Computed values

r2SCAN+rVV10 run on melt-quenched amorphous Si25.8Mg9.7B6.8O30.6N27.2 (remark: a learned potential made the glass) finished: mean nearest-neighbour bond distance = 1.771 Å, formation energy E_f = -1.98 eV atom⁻¹